Task: estimate the HSE06+D3(BJ) result for Ge2Bi2TeSe5 [Cm] (remark: doubtful: it includes the strain energy of another functional's geometry).
Answer: mixing energy relative to GeBiTe3 and GeBiSe3 in the P-31m structure 3.386 meV/atom